Within ωB97M-V/SMD//B3LYP-D4, the first intermediate in the aqueous cleavage of the Si-H bond of SiH(OH)2-H by F⁻ (3 further explicit waters, etchant at 1 mol/L, associative path; at this point: adduct) is found to have a Wiberg bond index of the Si–H bond to the leaving group of 0.84, an IAO partial charge of the central Si of 1.41 e, an IAO-derived partial atomic charge on the H being displaced of -0.26 e and a Wiberg bond index (WBI) for the new Si-F bond of 0.43.
the intermediate in the aqueous cleavage of the Si-H bond of SiH2(OH)-H by HF2⁻ (3 further explicit waters, etchant at 1 mol/L, associative path; at this point: adduct) was studied in ωB97M-V/SMD//B3LYP-D4, where its Wiberg bond index of the Si–H bond to the leaving group equals 0.90, its IAO partial charge of the central Si equals 1.06 e, its IAO-derived partial atomic charge on the H being displaced equals -0.22 e and its Wiberg bond index (WBI) for the new Si-F bond equals 0.43.
the first transition state in the aqueous oxidation of the Si-H bond of Si(SiH3)F2-H (a cluster model of silicon) by H2O2 with HF (3 further explicit waters, etchant at 1 mol/L, its parts already together, multistep oxidation; at this point: Si-O forms and H transfer) was studied in ωB97M-V/SMD//B3LYP-D4, where its Wiberg bond index of the Si–H bond to the leaving group equals 0.85, its IAO partial charge of the central Si equals 1.31 e, its IAO-derived partial atomic charge on the H being displaced equals -0.21 e and its Wiberg index for the partially formed Si-O bond equals 0.40.
Within ωB97M-V/SMD//B3LYP-D4, the second transition state in the aqueous cleavage of the Si-H bond of SiH2(OH)-H by water (3 further explicit waters, in pure water, associative path; at this point: Si-H breaks and H transfer) is found to have a Wiberg bond index of the Si–H bond to the leaving group of 0.38, an IAO partial charge of the central Si of 1.24 e and an IAO-derived partial atomic charge on the H being displaced of -0.28 e.